DFT results

We ran HSE06 on a V_O-Mg_Si pair in α-quartz SiO2 (net spin 0 μB at charge +2 and 1 μB at charge +1, in a metastable form at charge +1) (remark: it has rearranged away from the named sites; a lower electronic state was found; an unsure charge correction; such energies were too low in their lab check) and found that its Eem for electron capture at q = +2 (vertical, if radiative) is 1.34 eV and its vertical photoionization energy for hole emission from charge state +2 is 6.48 eV.
We ran HISS on Si on Hf's site next to W on Hf's site in monoclinic HfO2 (P21/c) (net spin 1 μB at charge +1 and 2 μB at charge 0, in a metastable form at charge +1) (remark: such values missed their lab check) and found that its Eem for electron capture at q = +1 (vertical, if radiative) is 1.80 eV and its vertical optical ionization energy, electron to the conduction band, initial charge state 0 is 3.79 eV.
We ran r2SCAN on Tc_Ti in rutile TiO2 (P42/mnm, tetragonal) (net spin 1 μB at charge +2 and 2 μB at charge +1) (remark: depends on the cell's size; the host also self-traps holes; such energies were too low in their lab check) and found that its vertical transition energy for radiative hole capture, initial charge state +1 is 0.21 eV and its vertical photoionization energy for hole emission from charge state +2 is 1.66 eV.
When N_O in HfZrO4 (Pc, monoclinic) (on the O site with 2 Hf + 1 Zr neighbours at a mean 2.11 Å, net spin 1 μB at charge +2 and 0 μB at charge +1, in a metastable form at charge +1) is calculated with HSE06 (remark: the host also self-traps holes; such energies were too low in their lab check), the vertical transition energy for radiative hole capture, initial charge state +1 is 0.91 eV and the vertical photoionization energy for hole emission from charge state +2 is 3.39 eV.
We ran HSE06 on a V_Ga-In_Ga pair in GaN (net spin 3 μB at charge 0 and 2 μB at charge -1) (remark: the spin is unsure; such energies were too low in their lab check) and found that its Eem for electron capture at q = 0 (vertical, if radiative) is 1.31 eV, its vertical optical ionization energy, electron to the conduction band, initial charge state -1 is 2.35 eV, its vertical transition energy for radiative hole capture, initial charge state -1 is 0.86 eV and its vertical photoionization energy for hole emission from charge state 0 is 1.90 eV.
We ran DD-r²SCAN on Zr_Al in α-Al2O3 (net spin 0 μB at charge +1 and 1 μB at charge 0) (remark: such values missed their lab check) and found that its Eem for electron capture at q = +1 (vertical, if radiative) is 1.78 eV, its vertical optical ionization energy, electron to the conduction band, initial charge state 0 is 4.25 eV, its vertical transition energy for radiative hole capture, initial charge state 0 is 5.90 eV and its vertical photoionization energy for hole emission from charge state +1 is 8.37 eV.
We ran r2SCAN on Zn on In's site next to interstitial H in bixbyite In2O3 (Ia-3) (on the In site with 6 O neighbours at a mean 2.19 Å, net spin 1 μB at charge +1 and 0 μB at charge 0, in a metastable form at charge +1) (remark: such energies were too low in their lab check) and found that its Eem for electron capture at q = +1 (vertical, if radiative) is 1.12 eV.
We ran r2SCAN on Mg_Ge in alpha-quartz GeO2 (P3121, trigonal) (net spin 4 μB at charge +2 and 3 μB at charge +1, in a metastable form at charge +2 and +1) (remark: the same atoms are lower as another defect; one charge would lose its carrier to a band; such energies were too low in their lab check) and found that its Eem for electron capture at q = +2 (vertical, if radiative) is 3.98 eV and its vertical photoionization energy for hole emission from charge state +2 is 0.24 eV.